We ran r2SCAN on orthorhombic Pmc2₁ MgZnO2 with Ta at 1.3×10²¹ cm⁻³ on 6.25% of Mg sites (ordered alloy, periodic array of neutral dopants, at the undoped r2SCAN lattice, site symmetry 1, no spin-orbit coupling) (remark: not checked against measurements; another form is close in energy, and other methods may prefer it; one dopant per cell can't show mixed charge states) and found that its no. of mobile electrons per dopant atom is 1.
When Si_B-doped cubic BN (F-43m) at 6.25% B-site occupancy (5.3×10^21 cm^-3) (periodic array of neutral dopants, at the undoped r2SCAN lattice, no spin-orbit coupling) is calculated with LAK on r2SCAN geometries (remark: not checked against measurements), the no. of mobile electrons per dopant atom is 1.
We ran LAK on r2SCAN geometries on InN (P63mc) at a doping level of 2.0×10²¹ cm⁻³ (6.25% substitution of In by Sn) (periodic array of neutral dopants, at the undoped r2SCAN lattice, no spin-orbit coupling) (remark: not checked against measurements) and found that its no. of mobile electrons per dopant atom is 1.
When AlAs (F-43m) with 6.25% of the Al atoms replaced by Si (1.4×10²¹ cm⁻³) (periodic array of neutral dopants, at the undoped r2SCAN lattice, no spin-orbit coupling) is calculated with r2SCAN (remark: not checked against measurements), the no. of mobile electrons per dopant atom is 1.